compound & symmetry & system & theory & remark & result \\
\hline
IGZO (InGaZnO$_4$) & - & O knock-on, layered, Ga/Zn-ordered structure, axes b < a < c, bonded to 2 Ga and 2 Zn, 182-atom cell at 0 K, kicked about 3° off the line of one of its bonds, away from that neighbour, 62° from pointing at a bonded neighbour, 102° from the c axis, on a line that passes 1.0 Å from the O atom 4.2 Å ahead, one trajectory after a recoil of 15.7 eV & HSE06 on r2SCAN geometries & not checked against measurements; may be off, as a trajectory didn't conserve energy well; may depend on the k-points and the cell's size & max. PE over trajectory frames (perfect lattice taken as zero) 11.95 eV \\
zirconium diboride (ZrB$_2$) & P6/mmm & Ag diffusion via vacancies, on Zr's site, paired with a vacancy of Zr & r²SCAN & - & net atomic charge of Ag from Bader analysis, lowest-energy state 0.25 e; Ag magnetic moment in the lowest-energy configuration 0 μ_B; ΔV$_{rel}$ (ground state) -2.5 Å3; minimum Ag-B distance in the ground state 2.38 Å; minimum Ag-Zr distance in the ground state 2.96 Å \\
O vacancy near the interface of amorphous SiO$_2$ on monolayer MoS$_2$ & - & 4.5 Å into the amorphous SiO2 from interface 1, total charge 0, reaction: Si-Si + H2O → Si-OH + H-Si & RPBE + transition-state theory with a kT/h prefactor & one path at one site in one model; may include a change elsewhere in the stack; the products have a lower arrangement; not checked against measurements & log10 of the ZPE-corrected reverse rate constant in s⁻¹ at 125 °C -19.8; log10 of the ZPE-corrected reverse rate constant in s⁻¹ at 400 °C -6.2 \\
amorphous InGaO_x (In/Ga = 2/1) & - & Ga atom (bonded to 4 O; 3.19 Å from the defect) at interstitial H (charge -1; as H on metal; nearest metals In at 1.8 Å, In at 2.0 Å, In at 2.1 Å, Ga at 3.2 Å and In at 3.5 Å) & LAK on r2SCAN geometries & such values missed their lab check; a learned potential made the glass; usually not the lowest form at this charge & ⁷¹Ga C_Q 7.3 MHz \\
the reaction CH3CH(CH3)NCC* → CH3CH(CH3)N* + C2* on Co/Si-terminated CoSi2(110) & - & - & RPBE//rev-vdW-DF2 & not checked against measurements & energy of reaction with all species adsorbed separately -0.50 eV \\
regular Ge-Ge bond with added 2 H near the interface of GeO$_2$ on Ge(001) & - & 1.1 Å into the Ge from interface 1 & TASK & one site in one model; one charge is only metastable; the passivant doesn't stay bonded at the defect; its depth differs with its charge; the same calculation in HSE06 missed its lab check & trap energy E$_T$ − E$_V$ for the +2/0 transition, referenced to the Ge valence band -0.36 eV; trap energy E$_T$ − E$_V$ for the +1/0 transition, referenced to the Ge valence band -0.97 eV \\
tetragonal SrTiO3 & I4/mcm & Au on Ti's site, net spin 0 μB at charge +1 and 1 μB at charge 0 & HISS & one charge is never the lowest (negative U); the carrier changes its orbital on the way; depends on the cell's size; may include a distortion of the host itself; from an extrapolated curve; such barriers missed their lab check, and real ones can be far lower & classical electron-capture energy barrier from the crossing of the configuration-coordinate curves, initial charge +1 0.00 eV \\
a free-standing (001) film of 6 cation layers cut from monoclinic (P21/c) HfO2 & - & 2×1 cell, bare, doped with 2 Lu for Hf and 1 O vacancy per 53 Å² cell, dopants in the outermost cation layer & r2SCAN on r2SCAN+rVV10 geometries & not checked against measurements & ΔE$_{sol}$ for host + bixbyite Lu$_2$O$_3$ → Lu-doped host + monoclinic HfO$_2$ -0.016 eV per Lu; doping-induced shift of the dopant-side vacuum level relative to the far-side vacuum level -0.41 eV \\
IrAl & Pm-3m & Sn on Al's site & r²SCAN & - & Bader charge on Sn 1.08 e; atomic magnetic moment of tin 0 μ_B; V$_{rel}$ 8.5 Å3; minimum Sn-Ir distance 2.65 Å; minimum Sn-Al distance 3.03 Å \\
C diffusion along the Σ5 (210)[001] symmetric tilt grain boundary in fcc Au & - & - & PBEsol & the same calculation in r2SCAN missed its lab check & interstitial C E$_m$ ∥ [001] 0.31 eV; interstitial C E$_m$ ∥ [1$\bar{2}$0] 0.41 eV \\
ferroelectric orthorhombic (Pca2_1) Hf$_{0.5}$Zr$_{0.5}$O$_2$(111) sandwiched between short-circuited Pt(111) electrodes & - & 6 cation planes thick, ordered alloy, fcc Pt strained to fit the film, abrupt single-domain model, polarization counted from cubic fluorite, with 1/2 O added and 1/2 H added for each outermost cation at its top interface, polarized toward the top interface & HSE06 band edges on the r2SCAN+rVV10 line-up & this method missed its lab check; an electrode reconstructed & electron barrier height for polarization directed away from the interface 2.93 eV; φ$_{Bn}$ at the interface where P points from the film into the electrode 3.19 eV; hole barrier Φ$_h$ at the interface with negative bound polarization charge 2.82 eV; φ$_{Bp}$ at the interface where P points from the film into the electrode 2.56 eV \\
SiH$_3$ adsorbed on Mo(321) with an Si precoverage of 5.4 nm⁻² & - & 1.11 nm² cell & rev-vdW-DF2 & this method missed its lab check on clean surfaces; an adsorbed state may be short-lived & E$_f$ (vs. SiH$_4$(g), H$_2$(g)) -1.90 eV; adsorption energy penalty vs. the clean surface (positive = weaker binding) 0.54 eV \\